formula  space group  system  functional  result
Ba2CuAgN  P4/mmm  -  optB88-vdW  density of states within about 0.2 eV of the Fermi level 0.549 states/eV per atom
Mn$_6$N  P$\bar{3}$1m  (0001) plane strained biaxially by +1.6%  r2SCAN meta-GGA  strain normal to the (0001) plane -1.368 %
Zn$_6$Te$_5$O  P31m  -  r2SCAN meta-GGA  mean lattice thermal conductivity at 300 K 5.640 W/(m K); lattice thermal conductivity across the c axis at 300 K 5.489 W/(m K); lattice thermal conductivity along the c axis at 300 K 5.944 W/(m K); mean lattice thermal conductivity at 300 K with a single isotope of each element 5.776 W/(m K)
AlBP2  R3m  +3.6% shear strain between [1-100] and [0001]  CHGNet 0.3.0 (machine-learned potential)  energy relative to the unstrained cell 1.703 meV/atom; shear stress 0.993 GPa